DFT results

DFT (r2SCAN) run on Cu2La4Te3 (C2/m) finished: magnetic moment per atom = 0.00 μ_B/atom